crystal  symmetry  theory  result
tetragonal double perovskite Sr2CdWO6  -  DFT-r2SCAN  effective mass of conduction electrons within the a–b plane 3.9 m_0; electron effective mass m_e* along the c direction 2.5 m_0
Y2Si2O7  P21/m  DFT-r2SCAN  electron m* at 18° relative to the a–b plane normal 0.57 m_0; electron effective mass along [010] 0.66 m_0; electron effective mass along a direction 18° from [100] 0.90 m_0